tetragonal Ga2AsP(100) [zincblende (110)]/cubic InSb(110) stack by r²SCAN+rVV10 with HSE06 band edges -> valence offset (film less substrate) -0.499 eV, conduction offset (film less substrate) 1.17 eV
R-3m Ba2PCl(0001) on R-3c Al2O3(01-12), fit 2 by r²SCAN+rVV10 with HSE06 band edges -> valence offset (film less substrate) 3.50 eV, conduction offset (film less substrate) -2.88 eV
α-Nd2S3(101)/tetragonal Bi2O2Se(103) stack by r²SCAN+rVV10 with HSE06 band edges (remark: 4f levels left out) -> valence offset (film less substrate) 0.662 eV, conduction offset (film less substrate) 1.14 eV
tetragonal HgCdTe2(001) [zincblende (100)]/orthorhombic BaTiO3(100) stack by r²SCAN+rVV10 with HSE06 band edges -> valence offset (film less substrate) 2.68 eV, conduction offset (film less substrate) -0.402 eV